interstitial hydrogen in amorphous indium gallium magnesium oxide (In:Ga:Mg = 1:1:1), mean over O sites bonded to 2 In + 1 Ga + 1 Mg | r²SCAN (remark: a learned potential made the glass; not checked against measurements) | energy relative to the mean O site, charge state +1 0.19 eV
interstitial hydrogen in amorphous indium aluminum zinc oxide (In:Al:Zn = 3:1:2), mean over O sites bonded to 2 In + 2 Zn | r²SCAN (remark: a learned potential made the glass; not checked against measurements) | energy relative to the mean O site, charge state +1 -0.01 eV